Computed values

NiGaCrO4 [P4_122] by r2SCAN => ΔE_f -2.00 eV per atom
Mn3Ga2O8 [C2/m] by r2SCAN+U+rVV10 => ΔE_f -2.02 eV per atom